DFT results

Within Boltzmann equation in r2SCAN+rVV10, with Pd's mass set to 4, Hf4PdC3 (P63/mmc) (temperature: 300, grain: 20, mass of: Pd, mass: 4.0) (remark: without scattering by electrons; metallic, and in good metals electrons carry most of the heat; the lattice part leaves out scattering by electrons, so may be too high) is found to have a phonon thermal conductivity along the b axis at T = 300 K from r²SCAN Boltzmann transport calculations with the mass of one atomic species modified of 30.78 W/m-K, a c-axis lattice thermal conductivity at 300 K from the Boltzmann transport equation in r2SCAN with the atomic mass of one element altered of 8.80 W/m-K and a mean phonon thermal conductivity κ$_{ph}$ for 20 nm grains at 300 K from the Boltzmann transport equation with r2SCAN force constants and an altered mass for one atomic species of 5.98 W/m-K.

Within r2SCAN+U, BiNi$_{2}$BP$_{2}$O$_{10}$ (No. 11) is found to have a MFP above which phonons contribute half of κ$_{L}$ at 300 K from the Boltzmann transport equation with r²SCAN+U of 33.2 nm and a Γ$_{4ph}$/Γ$_{total}$ of heat-carrying phonons at 300 K (r2SCAN+U, BTE) of 7.7 %.

Within r2SCAN with independent particles and HSE06's gap, at 589 nm, cadmium metagermanate (No. 15) is found to have a birefringence at 589 nm (if below the direct band gap) of 0.040 and a refractive index at 589 nm (for photon energies below the direct gap) of 1.89.

Within r2SCAN meta-GGA, the (001) surface of Y6CN2 (C2/m) is found to have a surface energy γ of 1.06 J/m^2.